We ran r2SCAN+rVV10 on the band of the O-H stretch of weakly hydrogen-bonded OH bonded to Si (one mode per cell) at the reacting site after the step O-H* + O-Hf(NEtMe)3* → (O)2Hf(NEtMe)2* + HNEtMe (earlier: Hf(NEtMe)4 binds at O-H and loses NEtMe as HNEtMe) on amorphous SiO$_{2}$ surface carrying 4.1 × 10¹⁴ OH/cm² (cell area 1.5 nm²) (remark: such values missed their lab check in r2SCAN+rVV10; one small patch, and a learned potential made the glass; the product may have lower forms) and found that its harmonic wavenumber is 3761 cm-1 and its harmonic wavenumber with D in place of H is 2738 cm-1. We ran rev-vdW-DF2 on the band of the torsion of OH bonded to Si (mixed with the motion of the slab's own bonds; 5 modes per cell) at the reacting site before the step O-H* + HfCl4 → O-HfCl3* + HCl on fully OH-passivated Si(111) (one group on each first-layer atom) (cell area 1.2 nm²) (remark: an idealized termination; less sure, as it couples to atoms that were held) and found that its harmonic wavenumber (intensity-weighted mean) is 324 cm-1. When the band of the umbrella of CH3 bonded to N (mixed with the antisymmetric deformation of CH3 bonded to N; 8 modes per cell) at the reacting site after the step Ti(NMe2)4 → Ti(NMe2)3* + NMe2* on Ru(0001) with hcp-site O at one-quarter-monolayer coverage in a (2×2) arrangement (cell area 1.0 nm²) is calculated with DFT (PBEsol) (remark: such values missed their lab check in r2SCAN+rVV10; the product may have lower forms), the harmonic wavenumber (intensity-weighted mean) is 1352 cm-1. We ran PBEsol at r2SCAN's lattice on a complex of lanthanum substituting for hafnium and hydrogen at an interstitial site in hafnon (HfO$_{4}$Si) (charge 0, C1 symmetry, local vibrational mode: the 2nd highest of 4, a bend or wag of H across its bond to O) and found that its harmonic wavenumber (96-site cell, one k-point) is 1256 cm-1. We ran r2SCAN+rVV10 on the band of the wag of CH2 bonded to C and N (mixed with the umbrella of CH3 bonded to C; 2 modes per cell) at the reacting site before the step O-SiH2(NEt2)* + H2O → O-SiH2(OH)* + HNEt2 (earlier: SiH2(NEt2)2 binds at O-H and loses NEt2 as HNEt2) on amorphous InGaZnO$_{4}$ surface carrying 6.9 × 10¹⁴ OH/cm² (cell area 1.2 nm²) (remark: such values missed their lab check in r2SCAN+rVV10; one small patch, and a learned potential made the glass) and found that its harmonic wavenumber (intensity-weighted mean) is 1397 cm-1 and its harmonic wavenumber with D in place of H is 1215 cm-1. When a complex of a vacancy on the selenium sublattice and hydrogen at an interstitial site in zinc-blende SeZn [No. 216] (charge -1, C2v symmetry, local vibrational mode: the 2nd highest of 3, a bend or wag of H across its bonds to Zn and Zn) is calculated with RPBE at r2SCAN's lattice (remark: the cell may be too small), the harmonic wavenumber (64-site cell, one k-point) is 591 cm-1. When a complex of aluminum substituting for zinc and sodium substituting for zinc in sphalerite (SZn) (charge 0, Cs symmetry, local vibrational mode: the 2nd highest of 5 found about its light atoms, mainly a stretch of S-Al) is calculated with HSE06 at r2SCAN's lattice (remark: the defect has a further local mode, which wasn't calculated), the harmonic wavenumber (64-site cell, one k-point) is 441 cm-1. When the band of the symmetric N-H stretch of hydrogen-bonded NH2 bonded to Si (one mode per cell) at the reacting site after the step N-H* + SiMe3(NMe2) → N-SiMe3* + HNMe2 on amorphous Si$_{3}$N$_{4}$ with 4.3 NH$_{2}$/nm² and 4.3 NH/nm² (cell area 1.2 nm²) is calculated with DFT (PBEsol) (remark: such values missed their lab check in r2SCAN+rVV10; one small patch, and a learned potential made the glass; the product may have lower forms), the harmonic wavenumber is 3252 cm-1. When interstitial N in zinc-blende GaAs [F-43m] (charge -1, Cs symmetry, local vibrational mode: the 2nd highest of 3) is calculated with r2SCAN meta-GGA, the harmonic wavenumber is 623 cm-1, the harmonic wavenumber (64-site cell, one k-point) is 599 cm-1 and the harmonic wavenumber (¹⁵N in place of ¹⁴N at the defect's N) is 605 cm-1. We ran r2SCAN+rVV10 on the band of the Hf-O stretch of OH bonded to Hf (one mode per cell) at the reacting site before the step O-H* + TaCl5 → O-TaCl4* + HCl on hydroxylated monoclinic HfO2(-111), with 2.3 terminal OH and 2.3 bridging OH per nm² (1.3 nm² cell) (remark: such values missed their lab check in r2SCAN+rVV10; less sure, as it couples to atoms that were held) and found that its harmonic wavenumber is 540 cm-1. We ran DFT (PBEsol) on the band of the scissor of CH2 bonded to C and N (mixed with the antisymmetric deformation of CH3 bonded to N; antisymmetric deformation of CH3 bonded to C; 4 modes per cell) at the reacting site after the step Hf(NEtMe)4 → Hf(NEtMe)3* + NEtMe* on bare p(2x2) Ge(100) slab with buckled Ge–Ge dimers (cell area 1.3 nm²) (remark: another conformer than in r2SCAN+rVV10; the product may have lower forms) and found that its harmonic wavenumber (intensity-weighted mean) is 1408 cm-1. When a complex of chlorine substituting for carbon and phosphorus substituting for silicon in 4H-CSi (4H polytype, charge 0, Cs symmetry, local vibrational mode: the 3rd highest of 3, mostly of atoms other than the defect's P, in a phonon gap) is calculated with RPBE at r2SCAN's lattice (remark: its lab check passed, but had no case like this), the harmonic wavenumber is 664 cm-1.